Simulation summary

Task: estimate the hybrid DFT (HSE06) result for Li3Ba4CuP4 (P63/mmc).
Answer: calculated bandgap energy 1.14 eV

Q: What does hybrid DFT (HSE06) give for CuZnSc$_2$GaO$_6$ (P2$_1$/m)?
A: The calculated bandgap energy is 3.00 eV.